Simulation summary

At the optB88-vdW//rev-vdW-DF2 level, atomic H coadsorbed with 4.9 preadsorbed C$_{2}$H$_{5}$ per nm² on Ru(0001) (1.02 nm² of surface per periodic cell) (remark: the same calculation in rev-vdW-DF2 missed its lab check on clean surfaces; the layer has a lower arrangement that the search missed; the search may have missed a lower arrangement of the layer) shows a formation energy relative to H$_{2}$(g) of -0.46 eV and a change in adsorbate binding energy from the clean surface (positive = weakened, negative = strengthened) of 0.09 eV. At the HISS level, Hf on Si's site near the interface of monoclinic HfO2(001) on amorphous SiO2 (1.6 Å into the amorphous SiO2 from interface 2, at a site bonded to 4 O, Fermi level at the VBM of monoclinic HfO2, against hcp Hf and Si) (remark: one site in one model; a hybrid's energy for a metal is a doubtful reference; not checked against measurements) shows a ΔH$_{f}$ (q = 0) of 0.07 eV. According to HISS, an O vacancy near the interface of amorphous ZrO2 on amorphous Al2O3 (3.2 Å into the amorphous ZrO2 from interface 1, at a site bonded to 3 Zr, Fermi level at the VBM of amorphous ZrO2, against O2 molecules) (remark: one site in one model; a lower structure may be missing; not checked against measurements) has a ΔH$_{f}$ (q = +2) of -3.91 eV. At the r2SCAN+rVV10//rev-vdW-DF2 level, the AlH(CH$_{3}$) adsorbate on the Al termination of θ-CuAl$_{2}$(001) with an existing iodine adlayer of 6.8 atoms nm⁻² (1.46 nm² of surface per periodic cell) (remark: the same calculation in rev-vdW-DF2 missed its lab check on clean surfaces; the surface itself rearranges) shows a formation energy relative to Al(s) and CH$_{4}$(g) of -0.30 eV.